crystal  symmetry  system  theory  remark  result
monoclinic HfO2  -  Ag_Hf, overall spin moment 0 μB when the defect charge is -1, 1 μB when it is -2  HISS  such values missed their lab check  PL band width W(0 K) for electron capture by the -1 state 0.56 eV
alpha-quartz SiO2  #154  Ir_Si, total magnetic moment 2 μB for q = +1 and 3 μB for q = 0, metastable configuration at q = +1  DD-r²SCAN  such values missed their lab check  PL band width W(0 K) for electron capture by the +1 state 0.59 eV; full width at half maximum of the emission band at 0 K for hole capture at charge 0 0.57 eV